DFT results

Calculations on orthorhombic LiMo3N4 in Pbcm, orthorhombic with r2SCAN yield a calculated density of 7.51 g/cm^3, an energy relative to the most stable decomposition products of 1 meV/atom, a crystal binding energy relative to isolated atoms of 5.43 eV atom⁻¹ and a N(E_F) of 0.05 per eV per atom.
With r2SCAN+rVV10, we obtain for orthorhombic AlBi4Cs in Pnma, orthorhombic a calculated density of 7.18 g/cm^3, an energy relative to the most stable decomposition products of -29 meV/atom and a crystal binding energy relative to isolated atoms of 2.68 eV atom⁻¹.
Calculations on orthorhombic Ir4Se5Te in P2_12_12, orthorhombic with r2SCAN+rVV10 yield a calculated density of 11.34 g/cm^3, an energy relative to the most stable decomposition products of 80 meV/atom and a crystal binding energy relative to isolated atoms of 4.92 eV atom⁻¹.
Calculations on orthorhombic AgAs2Na in Pna2_1, orthorhombic with r2SCAN yield a calculated density of 5.17 g/cm^3, an energy relative to the most stable decomposition products of 81 meV/atom and a crystal binding energy relative to isolated atoms of 2.63 eV atom⁻¹.
Calculations on orthorhombic Au3H2Pt in Cmcm, orthorhombic with r2SCAN+D4 yield a calculated density of 16.69 g/cm^3 and a N(E_F) of 0.176 per eV per atom.
With r2SCAN, we obtain for hexagonal HfN2Ta in P6_3/mmc, hexagonal a calculated density of 14.59 g/cm^3, an energy relative to the most stable decomposition products of 168 meV/atom and a N(E_F) of 0.45 per eV per atom.
With PBEsol, we obtain for cubic AlLi3Pd4 in Im-3m, cubic a calculated density of 7.61 g/cm^3, an energy relative to the most stable decomposition products of 6 meV/atom and a N(E_F) of 0.25 per eV per atom.
Experimentally, HfSe2 (P-3m1) has a density of 7.46 g/cm³. With vdW-DF-cx, we obtain for 1T-HfSe2 in P-3m1 a calculated density of 7.64 g/cm^3 and an energy relative to the most stable decomposition products of -147 meV/atom.
As measured, Gd2Ge2O7 (phase not stated) has a density of 6.7 g/cm³. Calculations on triclinic gadolinium pyrogermanate in P1, triclinic with r2SCAN yield a calculated density of 6.63 g/cm^3, an energy relative to the most stable decomposition products of 8 meV/atom and a crystal binding energy relative to isolated atoms of 6.02 eV atom⁻¹.
Calculations on tetragonal Mo3N2Nb in P4mm, tetragonal with PBEsol yield a calculated density of 9.48 g/cm^3, an energy relative to the most stable decomposition products of 35 meV/atom and a N(E_F) of 0.39 per eV per atom.
Calculations on orthorhombic Ge2Li2S5 in Imm2, orthorhombic with r2SCAN+rVV10 yield a calculated density of 2.82 g/cm^3, an energy relative to the most stable decomposition products of 20 meV/atom and a crystal binding energy relative to isolated atoms of 3.77 eV atom⁻¹.
Calculations on trigonal As2In2MgS2Se2 in P-3m1, trigonal with r2SCAN+rVV10 yield a calculated density of 4.63 g/cm^3, an energy relative to the most stable decomposition products of 47 meV/atom, a crystal binding energy relative to isolated atoms of 3.48 eV atom⁻¹ and a N(E_F) of 0.01 per eV per atom.
Calculations on SnSbTe in P3m1 with r2SCAN+rVV10 yield a calculated density of 6.40 g/cm^3, an energy relative to the most stable decomposition products of 17 meV/atom and a crystal binding energy relative to isolated atoms of 3.09 eV atom⁻¹.
Calculations on Sc2SeS in R-3m with r2SCAN yield a calculated density of 4.38 g/cm^3, an energy relative to the most stable decomposition products of 41 meV/atom and a N(E_F) of 0.48 per eV per atom.
Calculations on trigonal Ir9Si5 in P-3m1, trigonal with r2SCAN yield a calculated density of 15.30 g/cm^3, an energy relative to the most stable decomposition products of 18 meV/atom, a crystal binding energy relative to isolated atoms of 6.84 eV atom⁻¹ and a N(E_F) of 0.63 per eV per atom.
With r2SCAN, we obtain for rhombohedral CdS3Sn12Te10 in R3, rhombohedral a calculated density of 5.96 g/cm^3, an energy relative to the most stable decomposition products of 53 meV/atom and a crystal binding energy relative to isolated atoms of 3.05 eV atom⁻¹.
With r2SCAN+rVV10, we obtain for monoclinic Pt3Te26 in C2/m, monoclinic a calculated density of 6.95 g/cm^3, an energy relative to the most stable decomposition products of 104 meV/atom, a crystal binding energy relative to isolated atoms of 2.88 eV atom⁻¹ and a N(E_F) of 0.47 per eV per atom.
With r2SCAN, we obtain for Sc3B5C in P-62m a calculated density of 3.84 g/cm^3, an energy relative to the most stable decomposition products of -3 meV/atom, a crystal binding energy relative to isolated atoms of 6.48 eV atom⁻¹ and a N(E_F) of 0.26 per eV per atom.
Calculations on trigonal Cl4Co3O5Si2 in P31m, trigonal with r2SCAN+U+rVV10 yield a calculated density of 3.65 g/cm^3 and an energy relative to the most stable decomposition products of 89 meV/atom.
Calculations on tetragonal FeRh2Sc in P4/mmm, tetragonal with r2SCAN yield a calculated density of 8.61 g/cm^3, an energy relative to the most stable decomposition products of 35 meV/atom, a crystal binding energy relative to isolated atoms of 5.51 eV atom⁻¹ and a N(E_F) of 0.39 per eV per atom.
Calculations on rhombohedral BiCaF6 in R-3, rhombohedral with r2SCAN yield a calculated density of 4.26 g/cm^3, an energy relative to the most stable decomposition products of 91 meV/atom and a crystal binding energy relative to isolated atoms of 4.12 eV atom⁻¹.
With r2SCAN, we obtain for cubic AlCu3Li8Si4 in P-43m, cubic a calculated density of 3.14 g/cm^3, an energy relative to the most stable decomposition products of -15 meV/atom, a crystal binding energy relative to isolated atoms of 3.20 eV atom⁻¹ and a N(E_F) of 0.20 per eV per atom.
With r2SCAN, we obtain for orthorhombic Al4BCP in Imma, orthorhombic a calculated density of 2.71 g/cm^3, an energy relative to the most stable decomposition products of 115 meV/atom and a crystal binding energy relative to isolated atoms of 4.75 eV atom⁻¹.
With r2SCAN, we obtain for orthorhombic AuSi in Pmma, orthorhombic a calculated density of 9.78 g/cm^3, an energy relative to the most stable decomposition products of 48 meV/atom, a crystal binding energy relative to isolated atoms of 4.01 eV atom⁻¹ and a N(E_F) of 0.17 per eV per atom.
Calculations on Sr4Sb2Te in I-42d with r2SCAN+rVV10 yield a calculated density of 4.87 g/cm^3 and a crystal binding energy relative to isolated atoms of 3.78 eV atom⁻¹.
With r2SCAN+U+rVV10, we obtain for tetragonal Mg3NiO4 in I4/mmm, tetragonal a calculated density of 4.42 g/cm^3 and an energy relative to the most stable decomposition products of -3 meV/atom.
Calculations on tetragonal CuNi8 in I4/mmm, tetragonal with r2SCAN yield a calculated density of 9.28 g/cm^3, an energy relative to the most stable decomposition products of 30 meV/atom, a crystal binding energy relative to isolated atoms of 4.54 eV atom⁻¹ and a N(E_F) of 1.31 per eV per atom.
With r2SCAN, we obtain for orthorhombic HgS3Se3Zn5 in Pmm2, orthorhombic a calculated density of 5.41 g/cm^3, an energy relative to the most stable decomposition products of 30 meV/atom and a crystal binding energy relative to isolated atoms of 2.81 eV atom⁻¹.
With r2SCAN, we obtain for hexagonal AsPd in P6_3/mmc, hexagonal a calculated density of 8.64 g/cm^3, an energy relative to the most stable decomposition products of 65 meV/atom, a crystal binding energy relative to isolated atoms of 3.77 eV atom⁻¹ and a N(E_F) of 0.43 per eV per atom.
With r2SCAN, we obtain for orthorhombic RuTcY in Imma, orthorhombic a calculated density of 8.84 g/cm^3, an energy relative to the most stable decomposition products of 16 meV/atom, a crystal binding energy relative to isolated atoms of 5.81 eV atom⁻¹ and a N(E_F) of 0.84 per eV per atom.
Calculations on tetragonal BaCo2Ge2 in I4/mmm, tetragonal with r2SCAN yield a calculated density of 6.59 g/cm^3, an energy relative to the most stable decomposition products of 53 meV/atom, a crystal binding energy relative to isolated atoms of 4.18 eV atom⁻¹ and a N(E_F) of 0.29 per eV per atom.
Calculations on monoclinic BHN in C2/m, monoclinic with r2SCAN+rVV10 yield a calculated density of 1.67 g/cm^3 and a crystal binding energy relative to isolated atoms of 5.32 eV atom⁻¹.